Simulation summary

crystal & symmetry & system & method & remark & E$_{form}$ [eV] \\
\hline
tetragonal Pd$_{8}$Au & No. 139 & neutral Au-on-Pd antisite (next to 2 Au and 10 Pd), gold-rich, 27 atoms/cell & DFT-HSE06 & doubtful: it includes the strain energy of another functional's geometry & -0.28 \\